Calculated properties

PBEsol gives hexagonal NiPtSi [P-62m] (remark: doubtful: the cell and its end members may not have kept one structure) a mixing energy relative to Pt2Si and Ni2Si in the P-62m structure of 27.15 meV/atom.